Computed values

Formula & Space group & System & Method & Remark & Result \\
\hline
bare Ni(111) & - & surface Ni atom (bonded to 9 Ni; level with the surface's top heavy atom; one of 16 alike) & r2SCAN+rVV10 & - & Ni-Ni bond length (min) 2.44 Å; longest Ni–Ni bond 2.45 Å \\
hexagonal Ru & P63/mmc & freestanding nanowire (growth direction [10-10], diameter 1.15 nm), 36 atoms in one repeat length & PBEsol on rescaled r2SCAN geometries & functionals differ widely on its moments & maximum atomic magnetic moment 0.37 Bohr magnetons; lowest signed atom-resolved magnetic moment (positive along the largest moment) 0.00 Bohr magnetons; sum of local magnetic moments per 36-atom cell 2.50 Bohr magnetons \\